{"compound": "product-complex minimum on the gas-phase potential energy surface for the protolysis NiClI + HI → NiI₂ + HCl", "system": "2S+1 = 3", "method": "ωB97X-D3(BJ)", "Ni–Cl distance (bond broken in the reaction) [Å]": 2.42, "Ni-Cl Mayer bond order (bond broken by the reaction)": 0.39, "H–I distance (bond broken in the reaction) [Å]": 4.72, "H-I Mayer bond order (bond broken by the reaction)": 0.00, "nickel–iodine distance for the bond that the reaction forms [Å]": 2.42, "Mayer bond order of the Ni–I bond formed in the reaction": 1.20}
{"compound": "product complex of the gas-phase ligand exchange Ni(tmeda)Cl2 + SiH2I2 → Ni(tmeda)ClI + SiH2ClI", "system": "triplet; tmeda: tetramethylethylenediamine", "method": "ωB97X-D3(BJ)", "Ni–Cl distance (bond broken in the reaction) [Å]": 3.45, "Ni-Cl Mayer bond order (bond broken by the reaction)": 0.04, "Si–I distance (bond broken in the reaction) [Å]": 3.67, "Si-I Mayer bond order (bond broken by the reaction)": 0.07, "nickel–iodine distance for the bond that the reaction forms [Å]": 2.53, "Mayer bond order of the Ni–I bond formed in the reaction": 0.86}
{"compound": "gas-phase ligand-exchange TS for NiCl₂ + SiH₂Cl₂ → NiHCl + SiHCl₃", "system": "S = 1 pathway, step 1 of 2", "method": "ωB97X-V", "Ni–Cl distance (bond broken in the reaction) [Å]": 2.34, "Ni-Cl Mayer bond order (bond broken by the reaction)": 0.51, "Si–H distance (bond broken in the reaction) [Å]": 1.62, "Si-H Mayer bond order (bond broken by the reaction)": 0.55, "nickel–hydrogen distance for the bond that the reaction forms [Å]": 1.67, "Mayer bond order of the Ni–H bond formed in the reaction": 0.40}
{"compound": "gas-phase abstraction pathway from NiCl₂ + GeH₃ to NiCl + GeH₃Cl", "method": "ωB97X-D3(BJ)", "first reactant's reacting Ni–Cl bond length [Å]": 2.07, "Mayer bond order (MBO) of the reactive Ni–Cl bond in the first reactant": 1.15, "Hirshfeld charge of Ni in the first reactant [e]": 0.41}